{"compound": "1H-WSe2 monolayer (free-standing) with two nearest-possible Se vacancies on opposite faces, plus one O atom", "method": "rev-vdW-DF2 on r²SCAN+rVV10 geometries", "remark": "barely checked against measurements", "binding energy at the most stable site (relative to the free atom, positive if bound) [eV]": 7.25, "relative energy at the most stable site, ½ O2 reference [eV]": -4.19, "energy of the deepest site relative to adsorption on the pristine sheet [eV]": -4.53}
{"compound": "nickel monoaluminide", "space_group": "#221", "system": "defect complex of Ti_Al with off-centre O_Ni, CsCl type structure, 108-site supercell, 4.50 Å apart, on lattice sites 4.75 Å apart, sharing no host neighbours, O beside 4 Al and 1 Ni", "method": "PBEsol on rescaled r²SCAN geometries", "remark": "not checked against measurements; may include binding to the vacancy beside O", "binding energy (positive for attraction) [eV]": 0.057}
{"compound": "Ru", "space_group": "P63/mmc", "system": "F-S pair (F off-centre on a vacant Ru site and S on Ru's site), 96-site supercell, 2.59 Å apart, on lattice sites 2.71 Å apart, sharing no host neighbours, F beside 3 Ru", "method": "r²SCAN", "remark": "this method missed its lab check on indium's pairs in Cu and Ag; may include binding to the vacancy beside F; the interaction reaches far, so further shells and periodic images may matter", "binding energy (positive for attraction) [eV]": 1.086}
{"compound": "Mo", "space_group": "Im-3m", "system": "Ag-O pair (Ag on Mo's site and interstitial O), 108-site supercell", "method": "PBEsol on rescaled r²SCAN geometries", "remark": "not checked against measurements; the interaction reaches far, so further shells and periodic images may matter", "binding energy Eb in the most energetically favorable arrangement identified (positive values indicate attraction) [eV]": 0.589}
{"compound": "aluminum", "space_group": "#225", "system": "Mn_Al-O_i pair, 108-site supercell, 3.41 Å apart, sharing 2 host neighbours, O beside 4 Al", "method": "PBEsol on rescaled r²SCAN geometries", "remark": "not checked against measurements; may not be converged with the k-mesh", "binding energy (positive for attraction) [eV]": -0.002}
{"compound": "one S atom on free-standing graphene with a four-atom hole (one C and its three neighbours)", "method": "rev-vdW-DF2 on r²SCAN+rVV10 geometries", "remark": "barely checked against measurements", "binding energy at the most stable site (relative to the free atom, positive if bound) [eV]": 4.78, "energy of the deepest site relative to adsorption on the pristine sheet [eV]": -3.95}
{"compound": "copper", "space_group": "#225", "system": "substitutional Ru-Ti pair (both on Cu sites), 108-site supercell, 3.61 Å apart, on lattice sites 3.57 Å apart, sharing 4 host neighbours", "method": "PBEsol on rescaled r²SCAN geometries", "remark": "the same calculation in r2SCAN missed its lab check on indium's pairs in Cu and Ag; the interaction reaches far, so further shells and periodic images may matter", "binding energy (positive for attraction) [eV]": 0.081}
{"compound": "one Ga atom on free-standing monolayer 1T-SnS2 with one S vacancy in the upper face", "method": "rev-vdW-DF2 on r²SCAN+rVV10 geometries", "remark": "the same calculation in r2SCAN+rVV10 missed its lab check; a lower state that displaces an atom of the sheet isn't counted", "binding energy at the most stable site, relative to the free atom (positive = bound) [eV]": 2.71, "energy of the lowest-energy site referenced to the adatom on the pristine sheet [eV]": -0.30}
{"compound": "one Hf atom on free-standing pristine monolayer 1T-SnS2", "method": "RPBE on r²SCAN+rVV10 geometries", "remark": "the same calculation in r2SCAN+rVV10 missed its lab check; may not be converged; a lower state that displaces an atom of the sheet isn't counted", "binding energy at the most stable site, relative to the free atom (positive = bound) [eV]": 5.99}
{"compound": "single Hf atom on freestanding monolayer 1H-MoTe2 with a V_Mo defect", "method": "r²SCAN+rVV10", "remark": "this method missed its lab check", "binding energy at the most stable site, relative to the free atom (positive = bound) [eV]": 11.31, "lowest-energy-site energy with respect to bulk hafnium [eV]": -4.62, "energy of the lowest-energy site referenced to the adatom on the pristine sheet [eV]": -9.17}
{"compound": "single Nb atom on S-deficient freestanding monolayer 1T-SnS2, with a closest pair of S atoms removed from the top and bottom surfaces", "method": "r²SCAN+rVV10", "remark": "this method missed its lab check; a lower state that displaces an atom of the sheet isn't counted", "binding energy at the most stable site, relative to the free atom (positive = bound) [eV]": 6.78, "lowest-energy-site energy with respect to bulk niobium [eV]": -0.01, "energy of the lowest-energy site referenced to the adatom on the pristine sheet [eV]": -1.35}
{"compound": "one Cl atom on free-standing monolayer 1H-MoS2 with two S vacancies, one in each face and as close as they can be", "method": "r²SCAN+rVV10", "remark": "barely checked against measurements", "binding energy at the most stable site (relative to the free atom, positive if bound) [eV]": 3.75, "relative energy at the most stable site, ½ Cl2 reference [eV]": -2.46, "energy of the deepest site relative to adsorption on the pristine sheet [eV]": -2.92}
{"compound": "ruthenium aluminide", "space_group": "#221", "system": "Ti_Al-N_i pair, CsCl type structure, 108-site supercell", "method": "RPBE on rescaled r²SCAN geometries", "remark": "not checked against measurements", "binding energy Eb in the most energetically favorable arrangement identified (positive values indicate attraction) [eV]": 0.398}
{"compound": "Ag", "space_group": "Fm-3m", "system": "In-Mn pair (In on Ag's site and Mn on Ag's site), 108-site supercell, 5.05 Å apart, on lattice sites 5.03 Å apart, sharing 2 host neighbours", "method": "r²SCAN", "remark": "this method missed its lab check on indium's pairs in Cu and Ag", "binding energy (positive for attraction) [eV]": 0.006}
{"compound": "Y adatom on free-standing 1L 1H-WS2 with one top-face S atom exchanged for O", "method": "RPBE on r²SCAN+rVV10 geometries", "remark": "the same calculation in r2SCAN+rVV10 missed its lab check", "binding energy at the most stable site, relative to the free atom (positive = bound) [eV]": 2.25, "transition-state energy relative to the isolated atom, for passage through the sheet [eV]": 3.94, "energy of the lowest-energy site referenced to the adatom on the pristine sheet [eV]": -1.01, "ΔETS for passing through the sheet (ref. adatom on pristine sheet) [eV]": 5.17}
{"compound": "Ta adatom on free-standing 1H-MoSe2 monolayer with a MoSe_3 vacancy cut from the upper face, one Mo removed with three of its Se neighbours", "method": "RPBE on r²SCAN+rVV10 geometries", "remark": "the same calculation in r2SCAN+rVV10 missed its lab check", "binding energy at the most stable site, relative to the free atom (positive = bound) [eV]": 8.63, "transition-state energy relative to the isolated atom, for passage through the sheet [eV]": -7.23, "energy of the lowest-energy site referenced to the adatom on the pristine sheet [eV]": -6.93, "ΔETS for passing through the sheet (ref. adatom on pristine sheet) [eV]": -5.53}
{"compound": "nickel monosilicide", "space_group": "#62", "system": "C-O pair (both atoms off-center substitutionals on Ni sites), MnP type structure, 96-site supercell, 2.54 Å apart, on lattice sites 2.65 Å apart, sharing 1 host neighbour, C beside 4 Si, O beside 3 Si", "method": "r²SCAN", "remark": "not checked against measurements; may include binding to the vacancies beside the guests; the interaction reaches far, so further shells and periodic images may matter", "binding energy (positive for attraction) [eV]": 1.510}
{"compound": "single Sr atom on S-deficient freestanding monolayer 1H-NbS2, one S atom removed from the top surface", "method": "r²SCAN+rVV10 on rev-vdW-DF2 geometries", "remark": "this method missed its lab check; noisy, as this method makes the sheet falsely magnetic; a site away from the opening is lower", "binding energy at the most stable site, relative to the free atom (positive = bound) [eV]": 5.03, "energy of the lowest-energy site referenced to the adatom on the pristine sheet [eV]": 0.29}
{"compound": "copper dialuminide", "space_group": "#140", "system": "pair of carbon and fluorine interstitials, θ phase structure, 96-site supercell", "method": "r²SCAN", "remark": "not checked against measurements; the interaction reaches far, so further shells and periodic images may matter", "binding energy Eb in the most energetically favorable arrangement identified (positive values indicate attraction) [eV]": 0.280}
{"compound": "cobalt", "space_group": "#225", "system": "Mn_Co-N_i pair, 108-site supercell, 3.07 Å apart, sharing 3 host neighbours, N beside 6 Co", "method": "PBEsol on rescaled r²SCAN geometries", "remark": "not checked against measurements", "binding energy (positive for attraction) [eV]": 0.033}
{"compound": "Ga adatom on free-standing 1L 1H-MoSe2 with one top-face Se atom exchanged for O", "method": "HSE06+rVV10 on r²SCAN+rVV10 geometries", "remark": "the same calculation in r2SCAN+rVV10 missed its lab check", "binding energy at the most stable site, relative to the free atom (positive = bound) [eV]": 1.98, "transition-state energy relative to the isolated atom, for passage through the sheet [eV]": 1.40, "energy of the lowest-energy site referenced to the adatom on the pristine sheet [eV]": -0.64, "ΔETS for passing through the sheet (ref. adatom on pristine sheet) [eV]": 2.74}
{"compound": "one Re atom on suspended single-layer 1H-WS2 with a pair of neighbouring V_S in the upper face", "method": "RPBE on r²SCAN+rVV10 geometries", "remark": "the same calculation in r2SCAN+rVV10 missed its lab check", "binding energy at the most stable site, relative to the free atom (positive = bound) [eV]": 3.79, "transition-state energy relative to the isolated atom, for passage through the sheet [eV]": 0.02, "energy of the lowest-energy site referenced to the adatom on the pristine sheet [eV]": -3.35, "ΔETS for passing through the sheet (ref. adatom on pristine sheet) [eV]": 0.46}
{"compound": "Y adatom on free-standing 1L 1H-MoSe2 with one top-face Se atom exchanged for O", "method": "HSE06+rVV10 on r²SCAN+rVV10 geometries", "remark": "the same calculation in r2SCAN+rVV10 missed its lab check", "binding energy at the most stable site, relative to the free atom (positive = bound) [eV]": 3.90, "transition-state energy relative to the isolated atom, for passage through the sheet [eV]": -1.15, "energy of the lowest-energy site referenced to the adatom on the pristine sheet [eV]": -1.82, "ΔETS for passing through the sheet (ref. adatom on pristine sheet) [eV]": 0.93}
{"compound": "single Cs atom on freestanding monolayer 1H-MoTe2 with a V_Mo defect", "method": "RPBE on r²SCAN+rVV10 geometries", "remark": "the same calculation in r2SCAN+rVV10 missed its lab check", "binding energy at the most stable site, relative to the free atom (positive = bound) [eV]": 1.98, "transition-state energy relative to the isolated atom, for passage through the sheet [eV]": 2.42, "energy of the lowest-energy site referenced to the adatom on the pristine sheet [eV]": -1.03, "ΔETS for passing through the sheet (ref. adatom on pristine sheet) [eV]": 3.37}